Calculations on beryllium calcium oxide (BeCa2O3) [Imm2, No. 44] with r²SCAN yield an electron effective mass m* of 1.00 m_e. Calculations on CaS2 (calcium disulphide) [I4/mcm, No. 140] with r²SCAN yield an electron effective mass m* of 0.58 m_e. With r²SCAN, we obtain for scandium indium nitride (Sc4InN5) [I4/m, No. 87] an electron effective mass m* of 0.52 m_e. With HSE06+D3(BJ), we obtain for Al2TeS [C2/m, No. 12] an electron effective mass m* of 0.40 m_e. Calculations on Ga4Te5S [Cm] with r²SCAN yield an electron effective mass m* of 0.33 m_e. Calculations on Cu2CaGeTe4 [I-42m, No. 121] with GGA-PBEsol yield an electron effective mass m* of 0.46 m_e. Calculations on MgPb2Ge2S5 [R3m, No. 160] with optB86b-vdW (remark: doubtful: the gap is so narrow that the bands may be inverted) yield an electron effective mass m* of 0.27 m_e. Calculations on yttrium silver selenide (YAgSe2) [P3m1, No. 156] with r²SCAN yield an electron effective mass m* of 0.86 m_e. Calculations on Pb3CdSeTe3 [Amm2, No. 38] with HISS yield an electron effective mass m* of 0.19 m_e. With LDA, we obtain for barium lead telluride (BaPbTe2) [R-3m, No. 166] an electron effective mass m* of 0.19 m_e. With r²SCAN, we obtain for potassium magnesium gold selenide (KMgAuSe2) [P2/c, No. 13] an electron effective mass m* of 0.36 m_e. Calculations on indium gallium aluminum antimonide (InGaAl2Sb4) [P-4m2, No. 115] with TASK yield an electron effective mass m* of 0.14 m_e. With revTPSS, we obtain for strontium calcium oxide (SrCaO2) [P4/nmm, No. 129] ((2,2) superlattice) (remark: doubtful) an electron effective mass m* of 0.52 m_e. With r²SCAN, we obtain for B2NP [I-42d, No. 122] (remark: doubtful) an electron effective mass m* of 0.37 m_e. With r²SCAN, we obtain for Na3AgI3Br [Pm-3m, No. 221] an electron effective mass m* of 0.25 m_e. With r²SCAN+rVV10, we obtain for magnesium cadmium zinc oxide (MgCdZn2O4) [Pmm2, No. 25] an electron effective mass m* of 0.21 m_e. Calculations on lutetium aluminum tantalum oxide (LuAlTa2O8) [Cmmm, No. 65] with GGA-PBEsol yield an electron effective mass m* of 1.16 m_e. With r²SCAN, we obtain for CsPOBrCl3 [P1, No. 1] (remark: doubtful) an electron effective mass m* of 3.46 m_e. With r²SCAN, we obtain for calcium tin nitride (CaSnN2) [I-42d, No. 122] an electron effective mass m* of 0.27 m_e. Calculations on strontium yttrium silver telluride (Sr2YAgTe4) [P2/m, No. 10] with GGA-PBEsol (remark: doubtful: the gap is so narrow that the bands may be inverted) yield an electron effective mass m* of 0.34 m_e. With r²SCAN+D3(BJ)-ATM, we obtain for lutetium gallium nitride (LuGa4N5) [I4/m, No. 87] an electron effective mass m* of 0.27 m_e. Calculations on Cs2Ca2SbBi [P4mm] with GGA-PBEsol yield an electron effective mass m* of 0.19 m_e. Calculations on AgGa4AlS8 [P-42m] with TM (remark: doubtful: the cell isn't fully relaxed) yield an electron effective mass m* of 0.26 m_e. With HSE, we obtain for silver gold gallium telluride (AgAuGa2Te4) [P1, No. 1] (remark: doubtful: it relaxed to a cell whose proportions differ from the given one's by over 8%) an electron effective mass m* of 0.86 m_e. With WC, we obtain for strontium calcium molybdenum oxide (SrCaMo2O8) [I-4, No. 82] an electron effective mass m* of 2.55 m_e. Calculations on lanthanum bismuth sulfide (La3BiS3) [C2/m, No. 12] with HISS yield an electron effective mass m* of 0.37 m_e. Calculations on BaSrZnF6 [Imm2] with GLLB-SC yield an electron effective mass m* of 0.79 m_e. With OFR2, we obtain for AuSbO2 [P21/m, No. 11] an electron effective mass m* of 0.56 m_e. Calculations on Li2PbGeTeS2Se [Cm, No. 8] with r²SCAN yield an electron effective mass m* of 0.37 m_e. Calculations on CsRbLi2Mg2O4 [Cm, No. 8] with r²SCAN+D3(BJ)-ATM yield an electron effective mass m* of 0.43 m_e. With LDA, we obtain for MgPb2SnTe4 [C2/m] (remark: doubtful: the gap is so narrow that the bands may be inverted) an electron effective mass m* of 0.17 m_e. With r²SCAN, we obtain for potassium actinium lutetium selenide (K2AcLuSe4) [P2/m, No. 10] (remark: doubtful) an electron effective mass m* of 0.52 m_e.